complex formation in water (H₂O₂ + [Hf(HO₂)(O₂)(OH)₃(H₂O)]²⁻ → [Hf(HO₂)₂(O₂)(OH)₂]²⁻ + 2 H₂O), ligand, in any protonation state: peroxide
functional: r²SCAN-D4/SMD//B3LYP-D4 with no outer waters
remark: not checked against measurements, and ωB97M-V/SMD's mean absolute error on binding constants is 8.1 log units
log10 of the equilibrium constant at 25 °C: 3.8

reaction Ti(NH2)CpCl2* → TiCp(NH)Cl2* + H* on N/Ti-terminated TiN(100)
functional: harmonic transition-state theory on r²SCAN+rVV10//rev-vdW-DF2
remark: the same calculation in rev-vdW-DF2 missed its lab check on barriers; further bonds break past the saddle
log10 of the forward rate constant in s⁻¹ (200 °C): 1.6
log10 of the forward rate constant in s⁻¹ (300 °C): 3.6
log10 of the forward rate constant in s⁻¹ (400 °C): 5.0
log10 of the backward rate constant in s⁻¹ (300 °C, per site at unit coverages): 8.4

the aqueous equilibrium [Hf(O2)(OH)4(H2O)]²⁻ + H2O2 ⇌ [Hf(HO2)(O2)(OH)3(H2O)]²⁻ + H2O, ligand, in any protonation state: peroxide
functional: DLPNO-CCSD(T)/CBS//B3LYP-D4 plus ωB97M-V/SMD solvation with no outer waters
remark: not checked against measurements, and ωB97M-V/SMD's mean absolute error on binding constants is 8.1 log units
log10 of the equilibrium constant at 25 °C: 2.6

titanium vacancy in amorphous TiSi, mean over sites
functional: RPBE on r²SCAN geometries
remark: not checked against measurements; a learned potential made the glass; sites were chosen for an easy hop of the host's atom
barrier for a neighbouring Ti atom to hop in: 0.83 eV

isolated Al adatom at an Sb-alloyed B-type step edge on Al(111) (Sb in alternate edge sites)
functional: r²SCAN+rVV10
remark: this method missed its lab check on barriers; the added element's arrangement is assumed
hopping barrier on the upper terrace: 0.079 eV

CH₃CH(CH₃)OH adsorbed on the Ru(0001) surface with 1.9 preadsorbed EtCp ligands per nm², 1.59 nm² cell
functional: RPBE//rev-vdW-DF2
remark: the same calculation in rev-vdW-DF2 missed its lab check on clean surfaces
adsorption energy (negative if bound): 0.30 eV

amorphous 2:1:1 indium-gallium-zinc oxide, O atom (bonded to 1 In and 3 Zn; 2.79 Å from the defect) at an O vacancy holding two H (charge +2; as one H on metal and a hydroxyl; the missing O was bonded to 1 In, 1 Ga and 1 Zn; nearest metals Ga at 1.8 Å, Zn at 2.1 Å, In at 2.1 Å, Ga at 3.0 Å and Zn at 3.6 Å)
functional: DFT (r2SCAN)
remark: such values missed their lab check; a learned potential made the glass; includes a lasting rearrangement of the glass
quadrupole coupling C_Q of ¹⁷O: 2.34 MHz
field-gradient asymmetry η: 0.74

the gas-phase dissociation WF6(SMe2) → WF6 + Me2S
functional: ωB97M-V//ωB97X-D3(BJ)
remark: not checked against measurements
bond dissociation energy at 0 K: 0.15 eV

BN (space group F-43m), Hf on B's site, charge +1, no free-carrier scattering, 1e20 defects/cm³
functional: PBEsol (partly with r²SCAN force constants) + T-matrix and Boltzmann transport
remark: the same calculation in r2SCAN missed its lab check on dopants that give free carriers; from a small supercell, whose images affect the defect strongly
lattice thermal conductivity at 300 K (with only the defect's mass change): 324 W/(m K)

yttrium-doped wurtzite Al₀.₈₃Sc₀.₁₇N (12.5% of cation sites), stress-free, one quasi-random Al34Sc8Y6N48 cell
functional: DFT (LDA)
remark: the same calculation in r2SCAN+rVV10 missed its lab check
optical permittivity perpendicular to c: 5.35
optical permittivity along c: 5.59

amorphous SiO₂ with a free OH surface concentration of 1.4 × 10¹⁴ cm⁻², one impact of a neutral 25 eV Ar atom, incident along the normal, on a line that passes 1.52 Å from O 3.6 Å below the top and 1.12 Å from O 6.3 Å below the top, slab at 0 K, depths below the host's highest atom, negative above it
functional: r²SCAN molecular dynamics
remark: the total energy wasn't well conserved; one trajectory, not a mean; a learned potential made the glass
kinetic energy of the projectile (at 517.5 fs): 1.36 eV

Mo(NH₃)F* decomposition to Mo(NH₂)F* + H* over Mo/N-terminated β-Mo₂N(001)
functional: harmonic transition-state theory on rev-vdW-DF2
remark: this method missed its lab check on barriers
log10 of the forward rate constant in s⁻¹ (200 °C): 6.9
log10 of the forward rate constant in s⁻¹ (300 °C): 7.7
log10 of the forward rate constant in s⁻¹ (400 °C): 8.3
log10 of the backward rate constant in s⁻¹ (300 °C, per site at unit coverages): -2.2